First-principles data

Compound & Space group & System & Theory & Remark & Result \\
\hline
orthorhombic BaSi2 & Pnma & Na substituting for Si (site 2 of 3), 1 in 16 & r²SCAN & - & total spin moment m_s of the cell 1 μ_B; largest local spin magnetic moment μ_spin 0.158 μ_B \\
Ba₂LaTaO₆ & C2/m, monoclinic & cesium replacing barium, substitution level 1/8 & r²SCAN & - & total spin moment m_s of the cell 1 μ_B; largest local spin magnetic moment μ_spin 0.067 μ_B \\
CuAlTe2 & I-42d & Pt substituting for Al, 1 in 10 & GGA-PBEsol & doubtful & total spin moment m_s of the cell 0.138 μ_B; largest local spin magnetic moment μ_spin 0.034 μ_B \\
WMo₂Se₂Te₄ & P6̄m2, hexagonal & neutral hydrogen interstitial defect, cell size N_atoms = 36 & HSE & doubtful & total spin moment m_s of the cell 1 μ_B \\
K2TaNbO6 & Cm & Hf substituting for Ta, 1 in 4 & r2SCAN+D3(BJ)-ATM & doubtful: the moment doesn't fit the electron count, so bands are partly filled on this k-mesh & total spin moment m_s of the cell 0.554 μ_B; largest local spin magnetic moment μ_spin 0.042 μ_B \\
galena (lead sulphide) & Fm3̄m, cubic & tungsten replacing lead, substitution level 1/16 & r²SCAN & doubtful: the moment doesn't fit the electron count, so bands are partly filled on this k-mesh & total spin moment m_s of the cell 3.334 μ_B; largest local spin magnetic moment μ_spin 2.040 μ_B \\
CdZn5S5Se & Cm & As substituting for S (site 1 of 5), 1 in 15 & DFT-LDA & doubtful: the moment doesn't fit the electron count, so bands are partly filled on this k-mesh & total spin moment m_s of the cell 0.723 μ_B; largest local spin magnetic moment μ_spin 0.318 μ_B \\
Na₂Ga₂GeS₆ & Fdd2, orthorhombic & neutral interstitial sodium, cell size N_atoms = 44 & DFT-LDA & doubtful & total spin moment m_s of the cell 0.000 μ_B; largest local spin magnetic moment μ_spin 0.000 μ_B \\
Y₃Sc₂InN₆ & P3̄m1, trigonal & neutral interstitial nitrogen, cell size N_atoms = 36 & r2SCAN+D3(BJ) & - & total spin moment m_s of the cell 1 μ_B; largest local spin magnetic moment μ_spin 0.165 μ_B \\
scheelite scandium orthovanadate & - & niobium replacing scandium, substitution level 1/8 & r2SCAN+D3(BJ)-ATM & - & total spin moment m_s of the cell 2 μ_B; largest local spin magnetic moment μ_spin 0.741 μ_B \\
MnCo₄Ga₃ & R3̄m, rhombohedral & neutral cobalt vacancy (8-fold site), cell size N_atoms = 32 & GGA-PBEsol & doubtful & total spin moment m_s of the cell 17.7 μ_B \\
La2Ti2SiO9 & C2/m & Cd substituting for Ti (site 1 of 2), 1 in 4 & r²SCAN & - & total spin moment m_s of the cell 2 μ_B; largest local spin magnetic moment μ_spin 0.369 μ_B \\
lithium metatitanate (Li₂TiO₃) & C2/c, monoclinic & neutral oxygen vacancy (site 1 of 2), cell size N_atoms = 36 & LAK & doubtful & total spin moment m_s of the cell 0.403 μ_B; largest local spin magnetic moment μ_spin 0.166 μ_B \\
silicon(IV) oxide (SiO₂) & C2/c, monoclinic & niobium replacing silicon (site 1 of 2), substitution level 1/18 & PBEsol+SOC & - & total spin moment m_s of the cell 1 μ_B; largest local spin magnetic moment μ_spin 0.685 μ_B; magnitude of the largest atomic orbital magnetic moment 0.037 μ_B \\
HfPt6Cu & P4/mmm & Mn substituting for Cu, 1 in 4 & r2SCAN+rVV10 & doubtful & total spin moment m_s of the cell 4.349 μ_B \\
K₂Li₂PbO₄ & C2/m, monoclinic & neutral fluorine interstitial defect, cell size N_atoms = 27 & r²SCAN & - & total spin moment m_s of the cell 1 μ_B; largest local spin magnetic moment μ_spin 0.662 μ_B \\
CaPd₁₂ & P6/mmm, hexagonal & cobalt replacing palladium (10-fold site), substitution level 1/36 & r²SCAN & doubtful & total spin moment m_s of the cell 7.664 μ_B \\
La2ScFeO6 & P-1 & neutral La vacancy, 30-atom cell & r2SCAN+rVV10 & not the ground state & total spin moment m_s of the cell 12 μ_B; largest local spin magnetic moment μ_spin 3.263 μ_B \\
cadmium diarsenide (CdAs₂) & I4₁22, tetragonal & niobium replacing cadmium, substitution level 1/8 & AM05 & doubtful: the moment doesn't fit the electron count, so bands are partly filled on this k-mesh & total spin moment m_s of the cell 1.149 μ_B; largest local spin magnetic moment μ_spin 0.875 μ_B \\
GaAl₆PAs₆ & R3m, rhombohedral & neutral interstitial phosphorus, cell size N_atoms = 42 & GGA-PBEsol & doubtful: the moment doesn't fit the electron count, so bands are partly filled on this k-mesh & total spin moment m_s of the cell 0.625 μ_B; largest local spin magnetic moment μ_spin 0.150 μ_B \\
Ga₆P₃As₂Sb & Pm, monoclinic & neutral phosphorus vacancy (site 2 of 3), cell size N_atoms = 24 & HSE & doubtful & total spin moment m_s of the cell 0.000 μ_B; largest local spin magnetic moment μ_spin 0.053 μ_B \\
orthorhombic lanthanum scandium oxide & - & cadmium replacing scandium, substitution level 1/8 & rMS-RPBEl & - & total spin moment m_s of the cell 1 μ_B; largest local spin magnetic moment μ_spin 0.150 μ_B \\
LaFeAl₂O₆ & R3, rhombohedral & fluorine replacing oxygen (site 1 of 2), F doping level: 16.7% & rSCAN & not the ground state & total spin moment m_s of the cell 4 μ_B; largest local spin magnetic moment μ_spin 3.588 μ_B \\
KSnFI₂ & P2₁/m, monoclinic & tellurium replacing iodine (5-fold site), substitution level 1/12 & DFT-LDA & - & total spin moment m_s of the cell 0.969 μ_B; largest local spin magnetic moment μ_spin 0.390 μ_B \\
cadmium indium oxide (CdIn₂O₄) & I4₁/amd, tetragonal & platinum replacing cadmium, substitution level 1/4 & r²SCAN & doubtful: the run may have ended in a false, metastable or unconverged electronic or spin state & total spin moment m_s of the cell 2.074 μ_B; largest local spin magnetic moment μ_spin 1.252 μ_B \\
B8 baria & - & bromine replacing oxygen, Br doping level: 6.25% & GGA-PBEsol & doubtful & total spin moment m_s of the cell 0.247 μ_B; largest local spin magnetic moment μ_spin 0.006 μ_B \\
ZrTaCr2O8 & Cmmm & neutral O vacancy (next to 2 Cr and 1 Zr), 24-atom cell & HSE & - & total spin moment m_s of the cell 12 μ_B; largest local spin magnetic moment μ_spin 2.864 μ_B \\
beryllium monoxide (BeO) & Pm3̄n, cubic & nitrogen replacing oxygen, substitution level 1/24 & GGA-PBEsol & - & total spin moment m_s of the cell 1 μ_B; largest local spin magnetic moment μ_spin 0.458 μ_B \\
gurimite (barium orthovanadate) & - & germanium replacing vanadium, substitution level 1/8 & GGA-PBEsol & - & total spin moment m_s of the cell 1 μ_B; largest local spin magnetic moment μ_spin 0.284 μ_B \\
ZnInNO & Pca2₁, orthorhombic & neutral indium vacancy, cell size N_atoms = 32 & DFT-LDA & - & total spin moment m_s of the cell 3 μ_B; largest local spin magnetic moment μ_spin 0.794 μ_B \\
rock-salt magnesium monoxide & - & gallium replacing magnesium, Ga doping level: 12.5% & WC & doubtful & total spin moment m_s of the cell 0.120 μ_B; largest local spin magnetic moment μ_spin 0.039 μ_B \\
FrNaH₂ & P4/nmm, tetragonal & neutral sodium vacancy, cell size N_atoms = 32 & r2SCAN+rVV10 & doubtful: the moment doesn't fit the electron count, so bands are partly filled on this k-mesh & total spin moment m_s of the cell 0.778 μ_B; largest local spin magnetic moment μ_spin 0.121 μ_B \\